First-principles data

a-InGaZnO4 obtained at a quenching rate of 3 K ps⁻¹, O atom (bonded to 2 Ga and 2 Zn; 3.76 Å from the defect) at an O vacancy (charge +2; the missing O was bonded to 2 In and 1 Ga; nearest metals In at 2.5 Å, In at 2.6 Å, Ga at 2.6 Å, Ga at 3.2 Å and Zn at 3.2 Å)
functional: r2SCAN meta-GGA
remark: such values missed their lab check; a learned potential made the glass
oxygen-17 quadrupolar coupling C_Q: 3.57 MHz
ηQ: 0.45

gas-phase reaction Si(NMe2)3 → Si(NMe2)2 + NMe2
functional: a collision-limit estimate on PBE0-D3(BJ)
remark: not checked against measurements
log10 k∞ (s⁻¹), upper bound, 200 °C: -3.3
log10 k∞ (s⁻¹), upper bound, 300 °C: 0.5
log10 k∞ (s⁻¹), upper bound, 400 °C: 3.2

α-Al2O3 in R-3c, interstitial oxygen, charge -1, spin 1/2, about C2 symmetry, nucleus: Al with 7 O at 1.85 to 2.14 Å, 1.85 Å from the atom with the most spin, mean of 2 alike
functional: r²SCAN on HSE06 geometries
remark: this charge is never the stable one
quadrupole coupling constant CQ(²⁷Al): 2.17 MHz
spin density integrated over the atom's Voronoi cell: -0.007 electrons

H atom transfer from adsorbed CHCC to the Al-terminated Al3Ta(110) surface, leaving CCC*
functional: harmonic transition-state theory on optB88-vdW//rev-vdW-DF2
remark: the same calculation in rev-vdW-DF2 missed its lab check on barriers
log10 of the forward rate constant in s⁻¹ at 200 °C: -3.5
log10 of the forward rate constant in s⁻¹ at 300 °C: -0.5
log10 of the forward rate constant in s⁻¹ at 400 °C: 1.6
log10 kb (s⁻¹ per site, unit coverages) at 300 °C: 1.7

initially bare Ag(111), after adsorbing 1.2 Cl per nm², 0.86 nm² cell
functional: r²SCAN+rVV10
average net Bader charge of Cl adatoms in fcc hollows, each bound to 3 Ag: -0.56 e
d_avg(Cl–Ag) for fcc-hollow Cl adatoms each bound to 3 Ag: 2.627 Å

Hf2Ni3Si4 in Cmce, relaxed using the r2SCAN functional, a the shortest axis and b the longest
functional: LAK + Boltzmann transport with a constant mean free path
remark: the same calculation in r2SCAN missed its lab check; so anisotropic that a polycrystal's value can lie far from the mean
Hall carrier density at 295 K from the absolute value of the average Hall coefficient: 1.97 ×10²² cm⁻³
Hall mobility at 295 K divided by the mean free path in nm: 1.54 cm²/(V s)

amorphous indium-gallium oxide (3:1 In:Ga), Ga atom (neighbours O at 1.80, 1.86 and 1.87 Å; H at 1.62 Å; nearest metal In at 3.01 Å; 1.62 Å from the defect) at an O vacancy holding one H (charge +1; as H on metal; the missing O was bonded to 1 In and 2 Ga; nearest metals Ga at 1.7 Å, In at 2.2 Å, Ga at 2.4 Å, Ga at 2.7 Å and Ga at 3.5 Å)
functional: LAK on r²SCAN geometries
remark: such values missed their lab check; a learned potential made the glass; the sign means little, as η is near 1
C_Q(⁷¹Ga): 14.8 MHz
ηQ: 0.84

CoSi2 in Fm-3m, fluorite lattice, stretched by the same strain in all directions in the (111) plane, thickness free to change
functional: r2SCAN meta-GGA
strain energy at 0.8% biaxial strain: 1.7 meV per atom
strain energy at 2% biaxial strain: 10.9 meV per atom
strain energy at 4% biaxial strain: 43.1 meV per atom

8-layer MoS2 with AbA BcB CaC AbA BcB CaC AbA BcB stacking, stacking written from the bottom layer up, anion sites capitalized
functional: rev-vdW-DF2
remark: not checked against measurements
vertical distance between the adjacent surface atomic planes of layers 1 and 2, counted from the bottom: 3.015 Å
vertical distance between the adjacent surface atomic planes of layers 2 and 3, counted from the bottom: 3.015 Å
vertical distance between the adjacent surface atomic planes of layers 3 and 4, counted from the bottom: 3.016 Å
vertical distance between the adjacent surface atomic planes of layers 4 and 5, counted from the bottom: 3.015 Å
vertical distance between the adjacent surface atomic planes of layers 5 and 6, counted from the bottom: 3.016 Å
vertical distance between the adjacent surface atomic planes of layers 6 and 7, counted from the bottom: 3.015 Å

amorphous gallium-zinc oxide (5:1 Ga:Zn), Ga atom (with a share of the trapped electrons; neighbours O at 1.88, 1.92 and 1.94 Å; nearest metal Ga at 2.41 Å; 3.23 Å from the defect) at interstitial H (charge -1; as a hydroxyl; nearest metals Ga at 2.3 Å, Ga at 2.4 Å, Ga at 2.4 Å, Ga at 2.9 Å and Ga at 3.0 Å)
functional: r2SCAN meta-GGA
remark: a learned potential made the glass; metals trap two of the electrons, and in HSE06 such forms are almost never as stable as charge +1
change in s-orbital occupation in the atomic sphere relative to the same atom in the defect-free structure: 0.16

reactant complex of the gas-phase oxidative addition MoCp(CO)(NO) + HI → MoHCpI(CO)(NO), singlet state
functional: ωB97X-D3(BJ)
Σq_Hirshfeld (atoms of reactant 1): -0.19 e

threefold-coordinated Si atom with one dangling bond and three O neighbours, near the interface between SiO2 and Si0.5Ge0.5(001) strained to the Si lattice, a-SiO2 side of interface 2, d = 3.2 Å
functional: r2SCAN meta-GGA
remark: one site in one model; shallow levels aren't counted
charge state with the lowest formation energy at every Fermi level in the Si0.5Ge0.5 gap: 0.00 e

the gas-phase dissociative ionization e⁻ + Pt(O2CH) → Pt + O2CH⁺ (rearranged) + 2 e⁻
functional: CCSD(T)//ωB97X-D3(BJ)
remark: not checked against measurements; a ground state's spin is unsure
thermodynamic threshold (T = 0 K): 10.60 eV

AlN, substitutional beryllium on the aluminum site
functional: r2SCAN meta-GGA
closest beryllium–nitrogen distance, charge state 0: 1.71 Å
beryllium displacement from the lattice site in the 0 charge state: 0.39 Å

the gas-phase reaction GaBr3(thf) → GaBr3 + THF, thf: tetrahydrofuran
functional: PBE0-D3(BJ)
Ga-L bond length in the reactant (L = leaving ligand, bound through O): 2.016 Å
sum of Wiberg-Mayer bond orders to the leaving ligand: 0.37
reciprocal of the compliance constant of the bond that breaks: 107 N/m
Bader charge of the leaving ligand in the reactant: 0.09 e
vertical bond dissociation energy, electronic energy only: 138 kJ mol⁻¹

the gas-phase reaction Mg(acac)2(OMe2) → Mg(acac)2 + Me2O, acac: acetylacetonato
functional: a collision-limit estimate on PBE0-D3(BJ)
remark: not checked against measurements; at the collision or kT/h limit
log10 k∞ (s⁻¹), upper bound, 200 °C: 13.0

MoO2(acac)2 adsorbed on Mo(110), acac: acetylacetonate
functional: optB88-vdW//rev-vdW-DF2
remark: the same calculation in rev-vdW-DF2 missed its lab check on binding energies; some starts fell apart, so it may be short-lived
Gibbs adsorption energy within the harmonic approximation at 200 °C and 10 Pa: -4.30 eV
Gibbs adsorption energy within the harmonic approximation at 300 °C and 10 Pa: -3.94 eV
Gibbs adsorption energy within the harmonic approximation at 400 °C and 10 Pa: -3.59 eV

atomic I adsorbed on Ni-terminated δ-Ni2Si(100) (axes b < a < c)
functional: rev-vdW-DF2
nearest surface Ni distance from adsorbate I: 2.56 Å

monoclinic HfO2 in P2_1/c, oxygen monovacancy, at the O site with 3 Hf neighbors (average distance 2.08 Å), spin moment 1 μB in the +1 charge state and 0 μB in the 0 charge state, with the 0 charge state in a metastable structure
functional: DD-r²SCAN
remark: the host also self-traps holes; such values missed their lab check
emission linewidth at 0 K for hole capture by the 0 charge state: 0.49 eV

bare NiSi(010), in the setting Pnma, whose b is the shortest axis, surface Ni atom (bonded to 4 Si, and to Cl of the adsorbate; 0.2 Å above the adsorbate-free surface's top heavy atom; one of 2 alike) beside intact adsorbed SOCl2, coverage 0.89 per nm²
functional: PBEsol ΔSCF on r²SCAN+rVV10 geometries
remark: its lab check passed, but had no case like this; the thin slab distorts; the surface is metastable, as it has a lower form; its calibration, in a metal, may not carry over; at best metastable, as a reacted form is lower
Ni 2p3/2 XPS peak position on a Fermi-referenced binding-energy scale calibrated with one measured line: 852.89 eV

clean Ru(0001) surface, tetrakis(dimethylamido)hafnium adsorbed on a full inhibitor layer of 2,2,6,6-tetramethyl-3,5-heptanedione (enol) (bound by Hthd → C11H19O2* + ½ H2; 1.9 per nm²), 1.57 nm² surface unit cell
functional: transition-state theory on r²SCAN+rVV10
remark: not checked against measurements; with estimated vibrations
base-10 logarithm of the rate constant for desorption of the intact molecule in s⁻¹ at 150 °C: 12.3

Al3Sc (L12, Cu3Au structure type), Σ5 (210)[001] symmetric tilt GB, P on Al site, areal solute density 1/1.12 nm⁻²
functional: RPBE
remark: not checked against measurements
Rice-Wang ΔW_sep per solute, most favorable free-surface site on either side of the fracture (< 0 embrittling): -0.75 eV

self-trapped hole center in the peroxide configuration (q = +2) in amorphous In-Ga-Zn oxide (3:2:1 cation ratio), on atoms up to a few Å from a valence-band-edge O atom initially bound to In (2.01 Å), In (2.04 Å) and In (2.11 Å)
functional: DD-PBE0
remark: a learned potential made the glass; not checked against measurements, and a related check on crystals missed; one site in one model
transition level (2+/0) below Ec: 1.74 eV
transition level (2+/0) above Ev: 1.50 eV

electron-impact ion-pair formation of Zn⁺ and S⁻ from gas-phase ZnS
functional: B2GP-PLYP-D3(BJ)//ωB97X-D3(BJ)
remark: not checked against measurements
thermodynamic threshold (T = 0 K): 8.63 eV

Cu_3/θ-TaN(0001) with 1 ML NH occupying the next N sites, most stable flat-lying geometry
functional: DFT (PBEsol)
remark: a lower flat form between the capping groups may have been missed; an idealized termination
d_min(Cu-Cu) in the cluster: 2.25 Å
d_min(H_surf): 2.20 Å
qB(cluster): -0.34 e
ms of the cluster (Hirshfeld, net): 0.0 μB
energy to detach the cluster from the support with its shape held frozen (positive if bound): 1.18 eV

amorphous Ga2O3, O atom (bonded to 3 Ga; 3.79 Å from the defect) (the lower in coupling of 2 such) at interstitial H (charge -1; as H on metal; nearest metals Ga at 1.6 Å, Ga at 2.0 Å, Ga at 2.7 Å, Ga at 2.8 Å and Ga at 3.2 Å)
functional: r2SCAN meta-GGA
remark: such values missed their lab check; a learned potential made the glass; usually not the lowest form at this charge
oxygen-17 quadrupolar coupling C_Q: 5.27 MHz
ηQ: 0.28

MgO in Fm-3m, interstitial O, charge +1, spin 1/2, about C2h symmetry, nucleus: O with 6 Mg at 2.09 to 2.17 Å, 2.43 Å from the atom with the most spin, mean of 2 alike
functional: HSE06 hybrid DFT
p-orbital spin population in the atom's PAW sphere: 0.036 electrons

the reaction SiC* → C* + Si* on Al-terminated RuAl(100)
functional: harmonic transition-state theory on rev-vdW-DF2
remark: this method missed its lab check on barriers
log10 of the forward rate constant in s⁻¹ at 200 °C: 3.0
log10 of the forward rate constant in s⁻¹ at 300 °C: 4.8
log10 of the forward rate constant in s⁻¹ at 400 °C: 6.0
log10 kb (s⁻¹ per site, unit coverages) at 300 °C: 7.3

amorphous indium-gallium oxide (1:1 In:Ga), In atom (neighbours O at 2.04, 2.12, 2.16, 2.21 and 2.23 Å; nearest metal Ga at 2.97 Å; 4.86 Å from the defect) at an O vacancy (charge +1; the missing O was bonded to 2 In and 1 Ga; nearest metals Ga at 1.7 Å, In at 1.9 Å, In at 2.7 Å, Ga at 3.1 Å and Ga at 3.2 Å)
functional: HSE06 on r²SCAN geometries
remark: not checked against measurements; a learned potential made the glass; this method's Ga and In couplings were 30 to 70% too small in two measured radicals; the isotropic part lacks core polarization; this form is never the stable one in HSE06
¹¹⁵In Fermi contact hyperfine coupling: 59.1 MHz
smallest-magnitude principal value of the ¹¹⁵In hyperfine tensor: 56.3 MHz
¹¹⁵In hyperfine coupling tensor principal component (intermediate in magnitude): 56.5 MHz
¹¹⁵In hyperfine interaction along the principal axis of strongest coupling: 64.6 MHz

charge-compensated Al/Ce co-doped polar orthorhombic HfO2 (Pca2_1) with Al on 6.25% and Ce on 3.12% of cation sites and vacancies on 1.56% of O sites, fully relaxed, one Hf29Al2CeO63 SQS, uniform switching through the tetragonal P4_2/nmc structure
functional: DFT (PBEsol)
remark: not checked against measurements; the tetragonal structure is distorted
ferroelectric switching energy barrier: 47.6 meV per formula unit
end-point energy difference of the switching path (final minus initial) at fixed dopant arrangement: 16.7 meV per formula unit
Psp (half the switching charge along c): 46.3 μC/cm2

polar orthorhombic ZrO2 (space group 29) with cation-site Al at 6.25% and compensating O vacancies on 1.56% of the O sublattice, (001) film, in-plane biaxial strain +2%, a single quasi-random Zr30Al2O63 configuration
functional: r²SCAN+rVV10
remark: the polar phase is strongly distorted
mass per unit volume: 5.703 g/cm^3
effective phonon frequency of the polar modes: 268 cm⁻¹

phosphorus–antimony neutral-atom pair in isolation, lowest-lying state found, measured from the free-atom dissociation limit
functional: scalar-relativistic ωB97M-V
remark: not checked against measurements; the basis may hold a barely bound electron too tightly
interaction potential at an internuclear distance of 0.4 Å: 2634.9 eV